Computed values

| compound | space group | method | shear modulus G [GPa] | Young's modulus E [GPa] |
|---|---|---|---|---|
| Bi3Y2Ba2 | R-3m, No. 166 | r2SCAN+rVV10 | 12 | 31 |
| ReW3Si8 | Cmmm, No. 65 | r2SCAN meta-GGA | 189 | 448 |